Computed values

DFT-PBEsol predicts that the (100) face of GeNNiSr [No. 129] (5.6-Å-thick slab) has a surface energy per unit area of 1.30 J m⁻².

PBEsol+DMFT predicts that the (100) face of GeMgV [No. 129] (3.8-Å-thick slab) has a largest long-lived d-shell local moment in the paramagnetic state of 1.073 Bohr magnetons, an instantaneous d-shell moment (maximum over sites) of 2.186 Bohr magnetons and an effective mass enhancement of 1.863.

vdW-DF-cx gives a neutral missing Si atom (site 2 of 7) in GeSi7Sn4 [No. 8] (36 atoms per supercell, pure elements as reference) (remark: doubtful: it includes the strain energy of another functional's geometry) a defect formation enthalpy ΔH_f of 0.98 eV.

DD-RSH-CAM predicts that Se substituting for S in BeCd3S4 [P-43m] (1 in 16) has a computed width of the largest electronic gap close to E_F of 3.088 eV and a computed energy of the lowest unoccupied state relative to the highest occupied state of 3.088 eV.

DD-r2SCANH predicts that a neutral missing Al atom in Al2As4Ba2Sr [No. 2] (supercell size: 36 atoms) has a highest spin magnetic moment among all atomic sites of 0.100 Bohr magnetons.

DFT-r2SCAN predicts that the (101) surface of Nb5Al3 [I4/mcm] (4.5 Å film) has a density of electronic states g(E) within roughly 0.2 eV on either side of the Fermi level of 0.664 states/eV per atom.

SOGGA predicts that the (10-10) face of InPtSr [No. 189] (19.7-Å-thick slab) (remark: doubtful: it includes the strain energy of another functional's geometry) has a surface energy per unit area of 0.90 J m⁻².

HSE12 predicts that BiHf2NaO6 [No. 44] has a computed width of the largest electronic gap close to E_F of 4.531 eV and a computed energy of the lowest unoccupied state relative to the highest occupied state of 4.531 eV.

DFT (LDA) gives AgLiMn2S8Zr2 [No. 44] (remark: not the ground state; doubtful: it includes the strain energy of another functional's geometry) a mixing enthalpy with respect to Imma LiMnZrS4 and Imma AgMnZrS4 of -0.166 meV/atom.

PET-MAD-S 1.6 (machine-learned potential) predicts that AsCaCdNZn [No. 11] has an enthalpy of formation of -0.53 eV/atom.

optB88-vdW predicts that Fe substituting for Pt in InMgPt2 [No. 123] (site fraction 1/16) (remark: doubtful: it includes the strain energy of another functional's geometry) has a substitution energy of 1.80 eV.

DFT-r2SCAN gives FeTi4 [No. 87] an enthalpy of formation of -0.06 eV/atom.

DFT-PBEsol gives C2CrO6Tl [No. 148] a highest spin magnetic moment among all atomic sites of 2.516 Bohr magnetons.

DFT-HSE06 predicts that the (110) surface of LiI [Fm-3m] (4.2 Å film) has a surface energy per unit area of 0.11 J m⁻².

HSE12s predicts that Li2TeI6 [R-3] has a computed smallest direct gap of 2.778 eV.

DFT-PBEsol gives a neutral missing Rh atom (next to 3 Ge and 8 Zn) in GeRh2SiZn4 [No. 187] (supercell size: 32 atoms) a density of electronic states g(E) within roughly 0.4 eV on either side of the Fermi level of 0.231 states/eV per atom.

DFT-PBEsol predicts that Bi substituting for Al (6-fold site) in δ-Al3Ni2 [No. 164] (site fraction 1/18) has a density of electronic states g(E) within roughly 0.4 eV on either side of the Fermi level of 0.272 states/eV per atom.

DFT-r2SCAN predicts that the (100) face of La2MgY [No. 12] (13.1-Å-thick slab) has a density of electronic states g(E) within roughly 0.2 eV on either side of the Fermi level of 1.195 states/eV per atom.

DFT-PBEsol predicts that a (101) film of HfSiTi (thickness ≈ 10 Å, indices referred to the ordered cell, V substituted for the outermost Ti) has an avg. NN distance r_NN of 2.605 angstrom, a height difference Δz between the highest and lowest atoms of 8.565 angstrom and a nearest-neighbor distance between a substituted site and the rest of the film of 2.488 angstrom.

DFT-PBEsol gives As2CsKZn2 [No. 164] (remark: without LO-TO splitting) a highest phonon wavenumber at q = 0 (without LO–TO splitting) of 238 cm-1.

DFT-PBEsol gives Fe2NbV5 [No. 139] a ρ of 7.573 g/cm³, an avg. NN distance r_NN of 2.538 angstrom, a cell length a of 5.862 angstrom, a c of 5.862 angstrom, a Nb–neighbour distance averaged over the 8 closest atoms of 2.538 angstrom and a V–neighbour distance averaged over the 8 closest atoms of 2.538 angstrom.

DFT-r2SCAN predicts that Ge2LaNi4 [No. 140] has a cell volume per atom of 14.6 Å^3/atom.

DFT-r2SCAN predicts that TaWCo3 [Cc] has a cell volume per atom of 12.7 Å^3/atom.

rev-vdW-DF2 gives Pb substituting for In (11-fold site) in Sc3Ni2In4 [P-6] (1 in 12) a density of electronic states g(E) within roughly 0.4 eV on either side of the Fermi level of 0.436 states/eV per atom.

DFT-r2SCAN gives the (110) face of FeIr2Ni8 [No. 12] (3.4-Å-thick slab) (remark: doubtful) a work function φ of 4.71 eV.

DFT-r2SCAN predicts that the (10-11) face of Ag2Cu3 [No. 166] (9.4-Å-thick slab) has a surface energy per unit area of 1.13 J m⁻².

WC gives Ga on a lattice site (site 2 of 2) in 4H hexagonal Ag (x_Ga = 25%) a density of electronic states g(E) within roughly 0.4 eV on either side of the Fermi level of 0.256 states/eV per atom.

r2SCAN+SOC predicts that a neutral missing Pt atom in Ga6HfPt [No. 166] (supercell size: 32 atoms) has a density of electronic states g(E) within roughly 0.4 eV on either side of the Fermi level of 0.326 states/eV per atom.

DFT-HSE06 predicts that MoN3TaW [No. 143] has a density of electronic states g(E) within roughly 0.4 eV on either side of the Fermi level of 0.497 states/eV per atom.

DFT-PBEsol predicts that a (11-20) film of AgBa2Si (thickness ≈ 9 Å, indices referred to the ordered cell, Cu substituted for the outermost Ag) has a net magnetic moment μ of 0.02 μB per atom.

DFT-PBEsol gives the (010) face of C2CsK [No. 62] (8.8-Å-thick slab) a surface energy per unit area of 0.28 J m⁻².

DFT-PBEsol gives the (010) face of Al3Au2Hf2RhZr [No. 38] (17.4-Å-thick slab) a density of electronic states g(E) within roughly 0.2 eV on either side of the Fermi level of 0.560 states/eV per atom.